Computed values

## the reaction AlH3* → AlH2* + H* on Al-terminated Ni2Al3(10-11)
harmonic transition-state theory on optB88-vdW//rev-vdW-DF2 results
remark: the same calculation in rev-vdW-DF2 missed its lab check on barriers
decadic logarithm of the forward rate coefficient in s⁻¹ at 200 °C: 9.9
decadic logarithm of the forward rate coefficient in s⁻¹ at 300 °C: 10.7
decadic logarithm of the forward rate coefficient in s⁻¹ at 400 °C: 11.2
lg(k_rev/s⁻¹) at 300 °C, site-normalised, unit coverages: 9.8
log10 of the reactive sticking probability at 300 °C: 0.0

## the reaction RhO(hfac)* → Rh(hfac)* + O* on Rh(211), hfac: hexafluoroacetylacetonate
harmonic transition-state theory on r2SCAN+rVV10//rev-vdW-DF2 results
remark: the same calculation in rev-vdW-DF2 missed its lab check on barriers; the slab's lower magnetic state isn't used
decadic logarithm of the forward rate coefficient in s⁻¹ at 200 °C: 7.2
decadic logarithm of the forward rate coefficient in s⁻¹ at 300 °C: 8.4
decadic logarithm of the forward rate coefficient in s⁻¹ at 400 °C: 9.2
lg(k_rev/s⁻¹) at 300 °C, site-normalised, unit coverages: 9.0

## transfer of the cyclic CCHCHCHCH ligand from adsorbed Ir(cyclo[CCHCHCHCH])(CH₂CHCHCH₂) to the Ir(100) surface, giving Ir(CH₂CHCHCH₂)* and cyclo[CCHCHCHCH]*
harmonic transition-state theory on RPBE//rev-vdW-DF2 results
remark: an adsorbate's ring lies on the surface, and has nearly left its metal
decadic logarithm of the forward rate coefficient in s⁻¹ at 200 °C: 4.0
decadic logarithm of the forward rate coefficient in s⁻¹ at 300 °C: 5.5
decadic logarithm of the forward rate coefficient in s⁻¹ at 400 °C: 6.6

## SiH₂Cl₂* → SiH₂Cl* + Cl* on O-precovered, Si-terminated tetragonal WSi₂(112) (12.9 O/nm²), supercell area of 1.24 nm²
harmonic transition-state theory on RPBE//rev-vdW-DF2 results
remark: the surface itself rearranges; the barrier may be too high, as the path starts above the reactants' lowest state; the layer rearranges into a higher form than its reference, and a lower one may exist; may include a further rebuilding of the surface; the reactant is unbound in this method, so this means little
decadic logarithm of the forward rate coefficient in s⁻¹ at 200 °C: -17.7
decadic logarithm of the forward rate coefficient in s⁻¹ at 300 °C: -12.5
decadic logarithm of the forward rate coefficient in s⁻¹ at 400 °C: -8.9

## CH₃CH(CH₃)OH* decomposition to CH₃CH(CH₃)O* and H* on the (110) face of molybdenum carrying 2.3 acetylacetonate groups per square nanometer, 1.75 nm² cell, acac: acetylacetonate
harmonic transition-state theory on RPBE//rev-vdW-DF2 results
remark: the layer has a lower arrangement that the search missed; may be too fast, as any rise to the separated fragments isn't counted; the reactant is unbound in this method, so this means little
decadic logarithm of the forward rate coefficient in s⁻¹ at 200 °C: 13.0
decadic logarithm of the forward rate coefficient in s⁻¹ at 300 °C: 13.1
decadic logarithm of the forward rate coefficient in s⁻¹ at 400 °C: 13.1

## reaction cyclo[C(CH3)(NCH3)N(CH3)SiH2]* → SiH2C(CH3)(NCH3)2* on Ni/Si-terminated NiSi(010) (axes b < a < c)
harmonic transition-state theory on RPBE//rev-vdW-DF2 results
remark: a bond is so stretched that an adsorbate may be little more than its pieces; the barrier may be far too high, as the path may not begin at the reactant's lowest pose; only an estimate, as no saddle converged
decadic logarithm of the forward rate coefficient in s⁻¹ at 200 °C: 11.1
decadic logarithm of the forward rate coefficient in s⁻¹ at 300 °C: 11.5
decadic logarithm of the forward rate coefficient in s⁻¹ at 400 °C: 11.7

## the reaction RuCl2(CO)3* → RuCl2(CO)2* + CO* on Al-terminated RuAl(100) precovered with 5.6 CH3 per nm², 1.07 nm² cell
harmonic transition-state theory on rev-vdW-DF2 results
remark: this method missed its lab check on clean surfaces' barriers; the layer rearranges into a higher form than its reference, and a lower one may exist; may be too fast, as any rise to the separated fragments isn't counted
decadic logarithm of the forward rate coefficient in s⁻¹ at 200 °C: 3.0
decadic logarithm of the forward rate coefficient in s⁻¹ at 300 °C: 5.0
decadic logarithm of the forward rate coefficient in s⁻¹ at 400 °C: 6.3

## CH₃C(CH₂)CH₃(ads) → CH₃C(CH)CH₃(ads) + H(ads) on tetragonal MoSi₂(110) (Mo/Si termination)
harmonic transition-state theory on rev-vdW-DF2 results
remark: this method missed its lab check on barriers
decadic logarithm of the forward rate coefficient in s⁻¹ at 200 °C: 8.3
decadic logarithm of the forward rate coefficient in s⁻¹ at 300 °C: 9.2
decadic logarithm of the forward rate coefficient in s⁻¹ at 400 °C: 9.9
lg(k_rev/s⁻¹) at 300 °C, site-normalised, unit coverages: 9.1
log10 of the reactive sticking probability at 300 °C: -0.1